(100) silicon with a 2×1 dimer reconstruction and every dimer atom singly H-terminated, etch step (*Si)2(*SiH)SiI + I2(g) → (*Si)(*SiH)SiI2 + *SiI (I2 breaking the Si-Si back bond), computational cell spanning 1.18 nm² in the surface plane by r2SCAN+rVV10 → new silicon–iodine bond length in the product, shorter of two 2.57 angstrom, r(Si-I), longer new bond, product 2.58 angstrom